Calculated properties

YPdP (P6₃/mmc, no. 194), +1% biaxial strain in the (0001) plane; hybrid DFT (HSE06); lowest optical phonon at the zone centre (negative if imaginary): 14.46 cm⁻¹
ordered Sn₀.₆Si₀.₃Ge₀.₁ (R3m, no. 160); GFN1-xTB (tight binding); lowest optical phonon at the zone centre (negative if imaginary): 17.85 cm⁻¹
ordered Mg₀.₁₂₅Cd₀.₈₇₅S₀.₁₂₅Se₀.₈₇₅ (P3m1, no. 156); PET-OMAD-S (machine-learned potential); lowest optical phonon at the zone centre (negative if imaginary): 16.36 cm⁻¹; mean lattice thermal conductivity at 300 K: 4.607 W/(m K); lattice thermal conductivity across the c axis at 300 K: 5.028 W/(m K); lattice thermal conductivity along the c axis at 300 K: 3.765 W/(m K); mean lattice thermal conductivity at 300 K with a single isotope of each element: 4.695 W/(m K)
Na₂AsF₅ (I4mm, no. 107); DFT (LDA); lowest optical phonon at the zone centre (negative if imaginary): -113.3 cm⁻¹; mean electronic relative permittivity: 2.388; long-wavelength refractive index (mean over directions): 1.545; birefringence (extraordinary less ordinary index): -0.081
N (P63/mmc), at 1.5 GPa; r2SCAN+D3(BJ); lowest optical phonon at the zone centre (negative if imaginary): -65.33 cm⁻¹
L12 ZrPt3 (Pm-3m), -0.75% biaxial strain in the (001) plane; DFT-PBEsol; lowest optical phonon at the zone centre (negative if imaginary): 115.0 cm⁻¹
BeMg₃Se₄ (I-42m, no. 121); DFT-PBEsol; lowest optical phonon at the zone centre (negative if imaginary): 80.89 cm⁻¹; mean electronic relative permittivity: 5.160; long-wavelength refractive index (mean over directions): 2.272; birefringence (extraordinary less ordinary index): -0.007
Zr₃GeO₈ (I-42m, no. 121), -2% biaxial strain in the (110) plane; DFT (r2SCAN); lowest optical phonon at the zone centre (negative if imaginary): 128.0 cm⁻¹; mean electronic relative permittivity: 4.789; long-wavelength refractive index (mean over directions): 2.188
Hf2W (C2/m); DFT (r2SCAN); lowest optical phonon at the zone centre (negative if imaginary): 65.02 cm⁻¹
Tl₂Ga₂AlSb₅ (R3m, no. 160); DFT (r2SCAN); lowest optical phonon at the zone centre (negative if imaginary): 21.22 cm⁻¹
SrHfO₃ (Cmcm, no. 63), +1.5% biaxial strain in the (010) plane; DFT-PBEsol; lowest optical phonon at the zone centre (negative if imaginary): -86.48 cm⁻¹; mean electronic relative permittivity: 4.473; long-wavelength refractive index (mean over directions): 2.115
YAuGa (P6₃mc, no. 186), on the lattice of YAuSi; DFT-PBEsol; lowest optical phonon at the zone centre (negative if imaginary): 68.84 cm⁻¹
As2O3 (Pnma); PET-OMat-S+D3(BJ) (machine-learned potential); lowest optical phonon at the zone centre (negative if imaginary): -122.3 cm⁻¹
Ca₂HfNbN₄ (P2/m, no. 10); DFT-PBEsol; lowest optical phonon at the zone centre (negative if imaginary): 128.0 cm⁻¹
ScPt2Ni (P4/mmm); hybrid DFT (HSE06); lowest optical phonon at the zone centre (negative if imaginary): 118.1 cm⁻¹
CsGaSbH (P3m1, no. 156); SevenNet-l3i5+D3(BJ) (machine-learned potential); lowest optical phonon at the zone centre (negative if imaginary): 57.11 cm⁻¹